Computed values

[MACE-MPA-0 (machine-learned potential)] ordered Mg0.2Cd0.8Te (Imm2): bulk modulus B0 = 33 GPa